{"compound": "ordered Zr0.75Ti0.25S2", "space_group": "Pmm2, No. 25", "method": "SevenNet-0 (machine-learned potential)", "remark": "doubtful: it relaxed to a cell whose proportions differ from the given one's by over 8%", "formation energy from the elements [eV atom⁻¹]": -1.36}
{"compound": "InGaAlP3", "space_group": "C2221, No. 20", "method": "r2SCAN+SOC", "remark": "doubtful: it includes the strain energy of another functional's geometry", "formation energy from the elements [eV atom⁻¹]": -0.53}